Relaxed structures from a DFT study of Ge on P's site at the P core of the 90° Shockley partial in InP (F-43m)

They can include metastable forms and reference structures, such as a clean host or a free molecule. Learned potentials proposed many of the starting structures, and made any amorphous part.

The defect in the dipole's cell (GeIn288P287, charge -1), relaxed in r2SCAN:
576
Lattice="20.4103 -20.5032 0.021 22.9027 20.5032 -0.0398 0 0 16.707" pbc="T T T"
P 11.417 -10.663 0.021
P 21.139 -7.264 0.003
P 28.298 -7.276 0.003
In 8.951 -6.363 0.015
In 23.549 -6.399 0.001
In 30.699 -6.442 0.026
P 30.783 -3.892 0.015
P 37.684 -3.929 -0.005
P 8.852 -3.808 0.014
P 23.698 -3.838 -0.003
In 3.961 -2.976 0.005
In 18.932 -2.987 -0.003
P 19.365 -0.454 -0.008
In 1.107 0.426 0.001
In 8.185 0.406 0.034
P 36.861 2.926 -0.011
P 22.075 2.989 -0.01
In 17.378 3.897 -0.004
In 24.493 3.864 -0.012
P 17.443 6.44 0.005
P 24.601 6.421 -0.006
P 31.879 6.376 0.034
In 19.833 7.282 -0.004
In 27.023 7.267 0
In 34.306 7.253 -0.007
P 12.648 9.786 -0.013
P 19.841 9.832 0.003
P 27.053 9.829 -0.006
In 15.042 10.624 0.032
In 22.235 10.695 -0.009
In 29.472 10.691 0.006
P 22.181 13.251 -0.015
P 29.439 13.254 -0.016
In 17.383 14.031 -0.007
In 24.584 14.107 -0.022
In 19.627 17.495 -0.036
P 3.533 -0.439 0.066
In 31.879 3.792 0.1
P 15.003 13.166 0.088
In 14.545 0.592 0.196
In 33.181 -3.065 0.262
Ge 33.897 -0.609 0.917
In 12.056 0.594 1.462
P 36.111 -0.628 1.794
P 12.754 -3.717 1.927
In 12.673 -6.295 2.029
P 30.019 -0.486 2.037
In 25.393 0.443 1.99
In 40.842 0.44 2.037
P 11.425 3.037 2.013
In 6.753 3.896 2.031
In 13.787 3.939 2.047
In 9.064 7.279 2.029
In 23.219 17.512 2.048
P 22.842 20.058 2.045
P 17.615 -17.511 2.086
In 20.024 -16.653 2.092
P 19.909 -14.097 2.092
P 27.081 -14.061 2.066
In 15.024 -13.27 2.096
In 22.315 -13.244 2.09
P 15.035 -10.687 2.092
P 22.284 -10.686 2.088
P 29.448 -10.684 2.077
In 31.859 -9.901 2.09
In 10.215 -9.759 2.114
In 17.462 -9.826 2.094
In 24.684 -9.823 2.089
P 31.848 -7.367 2.096
P 17.518 -7.259 2.099
P 24.72 -7.268 2.087
P 10.231 -7.172 2.102
In 19.945 -6.406 2.092
In 27.121 -6.421 2.085
P 27.227 -3.865 2.079
P 5.222 -3.812 2.105
P 20.1 -3.846 2.097
In 36.522 -3.133 2.112
In 22.526 -2.969 2.08
In 29.625 -3.027 2.086
In 7.645 -2.912 2.14
In 15.281 -2.928 2.058
P 15.908 -0.442 2.117
P 22.948 -0.428 2.058
In 4.783 0.432 2.13
In 18.28 0.423 2.107
P 4.389 2.978 2.07
P 18.509 2.98 2.083
P 25.713 2.992 2.063
In 35.519 3.705 2.081
In 28.172 3.822 2.072
In 20.902 3.853 2.083
P 35.506 6.314 2.067
P 21.007 6.41 2.086
P 28.245 6.394 2.082
P 13.841 6.472 2.082
In 30.678 7.248 2.129
In 16.246 7.259 2.094
In 23.407 7.28 2.084
P 16.246 9.802 2.116
P 23.436 9.84 2.082
P 30.704 9.831 2.095
In 18.634 10.663 2.093
In 25.846 10.701 2.08
P 18.582 13.213 2.092
P 25.811 13.262 2.071
In 20.965 14.088 2.075
In 28.226 14.132 2.075
P 20.833 16.642 2.055
In 34.231 -6.539 2.231
P 7.238 -0.374 2.252
P 33.008 2.908 2.252
P 34.171 -4.018 2.395
In 32.347 0.401 2.704
P 12.321 -0.419 3.853
In 37.113 0.412 3.976
In 11.645 -2.883 4.087
P 26.423 -0.439 4.142
P 39.594 -0.438 4.077
In 1.133 0.433 4.15
In 28.806 0.432 4.058
P 14.924 2.97 4.12
P 36.847 2.962 4.146
P 7.874 3.105 4.141
In 39.278 3.834 4.128
In 10.266 3.938 4.111
P 10.256 6.479 4.12
P 24.436 16.65 4.14
In 19.638 17.525 4.138
P 21.224 -17.519 4.179
In 23.624 -16.661 4.182
P 16.274 -14.106 4.178
P 23.505 -14.106 4.178
In 25.9 -13.251 4.172
In 18.693 -13.25 4.178
P 11.42 -10.676 4.193
P 18.676 -10.689 4.177
P 25.855 -10.699 4.174
In 28.252 -9.87 4.169
In 13.833 -9.767 4.17
In 21.089 -9.833 4.176
P 21.139 -7.274 4.175
P 28.251 -7.329 4.175
P 13.861 -7.182 4.15
In 30.664 -6.583 4.184
In 16.312 -6.366 4.182
In 23.544 -6.404 4.173
In 9.03 -6.233 4.193
P 30.638 -4.061 4.165
P 37.71 -3.916 4.211
P 16.433 -3.803 4.19
P 23.684 -3.849 4.169
P 9.066 -3.627 4.198
In 3.936 -2.986 4.183
In 18.9 -2.967 4.178
In 26.091 -2.987 4.163
P 3.539 -0.444 4.174
P 19.363 -0.436 4.235
In 14.717 0.398 4.193
In 21.793 0.435 4.176
P 22.09 2.986 4.166
P 29.354 2.952 4.191
In 17.313 3.827 4.163
In 24.508 3.856 4.154
P 17.41 6.385 4.181
P 24.618 6.42 4.164
P 31.873 6.374 4.248
In 19.804 7.248 4.173
In 34.309 7.238 4.159
In 12.654 7.285 4.17
In 27.037 7.283 4.165
P 12.642 9.823 4.176
P 19.828 9.804 4.176
P 27.08 9.853 4.164
In 15.053 10.605 4.215
In 22.221 10.678 4.17
In 29.501 10.74 4.173
P 22.173 13.235 4.162
P 29.508 13.322 4.157
In 17.395 14.038 4.193
In 24.573 14.096 4.156
In 31.849 3.793 4.328
P 15.032 13.139 4.27
In 8.361 0.588 4.38
In 32.933 -3.116 4.461
P 32.215 -0.634 5.161
In 10.846 0.589 5.65
P 30.138 -0.632 5.977
P 36.126 -0.496 6.129
In 29.58 -3.13 6.244
In 40.834 0.433 6.154
P 11.432 3.037 6.175
In 20.892 3.838 6.249
In 13.822 3.854 6.223
In 28.128 3.86 6.247
P 13.836 6.41 6.24
In 9.067 7.277 6.221
P 25.802 13.245 6.242
In 28.215 14.111 6.238
P 20.838 16.65 6.229
In 23.224 17.523 6.229
P 22.863 20.074 6.2
P 17.599 -17.517 6.261
In 20.015 -16.662 6.266
P 19.901 -14.103 6.269
P 27.082 -14.065 6.274
In 22.309 -13.252 6.268
In 15.068 -13.225 6.266
P 15.051 -10.656 6.255
P 22.277 -10.693 6.268
P 29.451 -10.679 6.261
In 31.856 -9.874 6.287
In 10.217 -9.763 6.28
In 17.478 -9.816 6.263
In 24.676 -9.83 6.26
P 17.529 -7.256 6.256
P 24.706 -7.277 6.264
P 31.846 -7.334 6.297
P 10.231 -7.175 6.278
In 27.109 -6.452 6.266
In 19.953 -6.406 6.262
In 12.672 -6.299 6.263
P 20.104 -3.851 6.257
P 27.186 -3.9 6.265
P 5.201 -3.84 6.261
P 12.742 -3.715 6.269
In 22.527 -2.978 6.26
In 36.504 -3.045 6.271
In 7.613 -2.918 6.263
In 15.249 -2.914 6.3
P 6.993 -0.43 6.314
P 22.943 -0.439 6.267
In 4.625 0.427 6.296
In 18.122 0.428 6.308
In 25.346 0.462 6.256
P 4.381 2.985 6.256
P 18.486 2.973 6.255
P 25.687 3.006 6.257
In 35.639 3.839 6.271
In 6.755 3.888 6.256
P 21.001 6.399 6.258
P 28.231 6.422 6.264
P 35.554 6.403 6.251
In 16.232 7.239 6.272
In 23.404 7.267 6.251
In 30.66 7.28 6.309
P 16.245 9.786 6.301
P 23.433 9.827 6.255
P 30.698 9.853 6.271
In 18.636 10.644 6.268
In 25.844 10.685 6.251
P 18.597 13.193 6.27
In 20.972 14.093 6.25
In 34.239 -6.522 6.362
P 15.66 -0.378 6.417
P 33.218 2.942 6.423
P 34.185 -3.979 6.474
In 33.838 0.458 6.819
P 10.576 -0.435 8.026
In 29.116 0.435 8.201
In 37.356 0.398 8.166
In 25.895 -13.2 8.347
P 25.874 -10.651 8.35
In 28.279 -9.818 8.347
P 13.894 -7.23 8.327
P 16.484 -3.844 8.346
In 26.101 -2.96 8.346
In 11.271 -2.902 8.259
P 19.361 -0.455 8.347
P 39.748 -0.453 8.28
P 26.629 -0.431 8.269
In 21.763 0.44 8.335
P 36.875 2.935 8.344
P 7.933 2.983 8.322
P 22.071 2.989 8.345
P 29.387 2.979 8.313
P 15.003 3.103 8.335
In 39.288 3.85 8.323
In 10.293 3.894 8.275
In 17.379 3.894 8.349
In 24.487 3.867 8.343
P 10.255 6.441 8.301
P 24.598 6.423 8.348
In 12.657 7.249 8.326
In 19.835 7.279 8.35
In 34.305 7.251 8.344
P 12.649 9.79 8.339
P 27.051 9.833 8.347
In 22.238 10.693 8.344
P 22.185 13.25 8.339
P 29.438 13.258 8.337
In 17.391 14.028 8.349
In 24.588 14.107 8.332
P 24.458 16.662 8.316
In 19.636 17.493 8.321
P 21.218 -17.519 8.357
In 23.614 -16.657 8.361
P 16.277 -14.092 8.36
P 23.511 -14.097 8.357
In 18.697 -13.24 8.36
P 11.415 -10.666 8.374
P 18.674 -10.677 8.357
In 13.841 -9.801 8.351
In 21.089 -9.825 8.356
P 21.137 -7.264 8.357
P 28.306 -7.265 8.355
In 8.951 -6.362 8.368
In 16.334 -6.397 8.35
In 23.547 -6.4 8.355
In 30.708 -6.43 8.377
P 30.784 -3.865 8.365
P 37.69 -3.929 8.351
P 8.852 -3.807 8.367
P 23.693 -3.839 8.352
In 3.965 -2.975 8.36
In 18.93 -2.988 8.352
P 3.54 -0.437 8.421
In 1.117 0.429 8.358
In 8.187 0.408 8.386
P 17.445 6.436 8.358
P 31.879 6.365 8.388
In 27.018 7.271 8.354
P 19.844 9.829 8.358
In 15.043 10.628 8.384
In 29.468 10.698 8.359
P 15.005 13.175 8.438
In 14.546 0.591 8.549
In 31.868 3.781 8.457
In 33.19 -3.084 8.635
P 33.936 -0.612 9.257
In 12.055 0.595 9.815
P 36.008 -0.627 10.099
P 12.754 -3.717 10.281
P 17.623 -17.507 10.441
In 20.032 -16.648 10.447
P 19.911 -14.093 10.445
P 27.083 -14.059 10.42
In 22.318 -13.241 10.444
P 15.035 -10.687 10.446
P 22.286 -10.684 10.441
P 29.45 -10.68 10.431
In 31.861 -9.898 10.442
In 17.462 -9.826 10.448
In 24.686 -9.82 10.442
P 31.847 -7.362 10.448
P 24.723 -7.266 10.44
In 19.944 -6.406 10.447
In 27.124 -6.42 10.44
In 12.673 -6.295 10.382
P 27.23 -3.862 10.431
In 22.524 -2.968 10.437
In 15.281 -2.929 10.412
P 30.047 -0.495 10.361
P 22.944 -0.427 10.416
In 25.385 0.447 10.352
In 40.849 0.447 10.391
P 4.392 2.979 10.424
P 11.425 3.037 10.365
P 18.508 2.979 10.438
P 25.707 2.995 10.418
In 35.54 3.715 10.432
In 28.163 3.827 10.427
In 6.755 3.898 10.384
In 13.787 3.939 10.4
In 20.9 3.853 10.439
P 35.505 6.317 10.42
P 21.006 6.409 10.441
P 28.241 6.397 10.434
P 13.841 6.472 10.434
In 9.066 7.282 10.383
In 16.247 7.258 10.445
In 23.406 7.281 10.44
P 23.437 9.84 10.437
P 30.702 9.835 10.444
In 18.636 10.662 10.446
In 25.846 10.701 10.436
P 18.585 13.213 10.447
P 25.812 13.263 10.426
In 20.969 14.087 10.429
In 28.227 14.134 10.43
P 20.837 16.641 10.411
In 23.223 17.512 10.402
P 22.845 20.059 10.397
In 15.026 -13.268 10.45
In 10.215 -9.758 10.467
P 17.517 -7.258 10.453
P 10.231 -7.171 10.455
P 5.224 -3.81 10.46
P 20.099 -3.845 10.452
In 36.514 -3.142 10.457
In 29.628 -3.036 10.451
In 7.648 -2.911 10.494
P 15.906 -0.443 10.472
In 4.79 0.434 10.484
In 18.279 0.422 10.463
In 30.672 7.254 10.475
P 16.248 9.801 10.464
In 34.228 -6.536 10.575
P 7.242 -0.373 10.605
P 33.027 2.887 10.593
P 34.164 -3.999 10.759
In 32.354 0.412 11.012
P 12.319 -0.418 12.207
In 11.645 -2.883 12.441
P 39.575 -0.438 12.406
In 28.84 0.427 12.402
In 37.087 0.414 12.361
P 21.227 -17.518 12.534
In 23.626 -16.66 12.536
P 16.274 -14.105 12.532
P 23.506 -14.105 12.532
In 25.901 -13.25 12.526
In 18.693 -13.249 12.531
P 11.42 -10.673 12.546
P 18.677 -10.688 12.53
P 25.855 -10.698 12.528
In 28.253 -9.87 12.524
In 13.834 -9.765 12.525
In 21.09 -9.832 12.53
P 21.142 -7.273 12.529
P 28.252 -7.329 12.529
P 13.861 -7.181 12.504
In 30.667 -6.587 12.544
In 16.312 -6.365 12.537
In 23.547 -6.402 12.526
In 9.031 -6.232 12.547
P 30.649 -4.064 12.522
P 16.433 -3.802 12.544
P 23.69 -3.846 12.522
In 3.938 -2.987 12.537
In 18.9 -2.967 12.533
In 26.098 -2.984 12.519
P 3.543 -0.444 12.525
P 26.45 -0.437 12.487
In 1.139 0.435 12.501
In 14.716 0.399 12.547
In 21.792 0.436 12.534
P 14.924 2.971 12.473
P 22.089 2.987 12.521
P 29.358 2.953 12.534
P 36.847 2.965 12.5
P 7.875 3.105 12.495
In 17.312 3.828 12.517
In 39.281 3.835 12.482
In 10.266 3.937 12.465
In 24.507 3.858 12.511
P 17.409 6.386 12.534
P 24.617 6.421 12.519
P 10.256 6.479 12.472
In 19.803 7.249 12.527
In 34.309 7.241 12.515
In 12.654 7.285 12.522
In 27.037 7.284 12.52
P 12.642 9.822 12.527
P 19.828 9.804 12.531
P 27.08 9.854 12.518
In 22.222 10.678 12.525
In 29.501 10.741 12.526
P 22.173 13.235 12.517
P 29.508 13.322 12.511
In 17.392 14.046 12.541
In 24.574 14.095 12.511
P 24.438 16.65 12.495
In 19.633 17.525 12.488
P 37.699 -3.904 12.562
P 9.067 -3.627 12.552
P 19.362 -0.436 12.591
P 31.872 6.378 12.583
In 15.053 10.604 12.56
P 15.031 13.138 12.608
In 8.361 0.588 12.736
In 31.848 3.801 12.668
In 32.938 -3.114 12.85
P 32.274 -0.617 13.478
In 10.846 0.588 14.005
P 30.192 -0.633 14.305
P 36.096 -0.497 14.483
In 40.828 0.433 14.494
P 11.432 3.037 14.529
P 22.859 20.074 14.542
P 17.595 -17.518 14.614
In 20.012 -16.663 14.619
P 19.9 -14.104 14.623
P 27.08 -14.068 14.628
In 22.308 -13.252 14.621
In 15.069 -13.221 14.621
P 15.053 -10.653 14.609
P 22.277 -10.693 14.621
P 29.447 -10.686 14.614
In 31.852 -9.883 14.642
In 10.218 -9.763 14.634
In 17.48 -9.814 14.617
In 24.676 -9.829 14.613
P 17.532 -7.255 14.61
P 24.709 -7.276 14.617
P 10.232 -7.175 14.631
In 19.956 -6.405 14.616
In 27.113 -6.448 14.621
In 12.672 -6.298 14.617
P 27.198 -3.894 14.617
P 5.201 -3.841 14.616
P 20.108 -3.85 14.609
P 12.742 -3.714 14.623
In 29.599 -3.13 14.605
In 22.532 -2.977 14.613
In 36.483 -3.038 14.629
In 7.612 -2.919 14.618
P 22.956 -0.439 14.618
In 25.364 0.459 14.605
P 4.38 2.983 14.611
P 18.486 2.975 14.61
P 25.693 3.005 14.608
In 20.891 3.839 14.605
In 35.627 3.845 14.627
In 6.754 3.886 14.611
In 13.822 3.855 14.577
In 28.136 3.855 14.6
P 13.835 6.411 14.593
P 21.001 6.4 14.613
P 28.234 6.418 14.615
P 35.557 6.411 14.605
In 16.23 7.242 14.624
In 9.065 7.272 14.574
In 23.404 7.267 14.606
P 23.433 9.828 14.61
P 30.699 9.851 14.621
In 18.632 10.648 14.619
In 25.844 10.685 14.606
P 18.591 13.197 14.619
P 25.802 13.244 14.597
In 20.967 14.095 14.602
In 28.215 14.11 14.593
P 20.833 16.652 14.579
In 23.219 17.523 14.579
P 31.842 -7.348 14.654
In 34.239 -6.548 14.71
In 15.249 -2.913 14.654
P 6.992 -0.431 14.668
In 4.623 0.425 14.65
In 18.121 0.43 14.663
P 33.199 2.984 14.743
In 30.664 7.277 14.657
P 16.241 9.789 14.65
P 34.186 -4.024 14.829
P 15.659 -0.377 14.771
In 33.808 0.513 15.227
P 10.575 -0.435 16.381
In 37.359 0.381 16.523
In 11.271 -2.902 16.613
P 39.761 -0.453 16.619
P 26.649 -0.432 16.615
In 29.149 0.434 16.556
In 10.292 3.892 16.629
P 21.213 -17.522 16.71
In 23.61 -16.66 16.714
P 16.276 -14.096 16.713
P 23.507 -14.101 16.71
In 18.695 -13.242 16.714
In 25.891 -13.205 16.7
P 18.674 -10.679 16.711
P 25.869 -10.657 16.703
In 13.843 -9.799 16.705
In 21.089 -9.825 16.709
In 28.274 -9.826 16.7
P 13.895 -7.228 16.681
In 16.336 -6.396 16.703
P 16.486 -3.842 16.699
In 26.108 -2.959 16.698
In 21.769 0.44 16.684
P 7.932 2.981 16.676
P 29.398 2.98 16.663
P 15.003 3.104 16.689
In 39.271 3.843 16.676
P 10.254 6.438 16.655
In 12.656 7.246 16.68
P 24.454 16.663 16.668
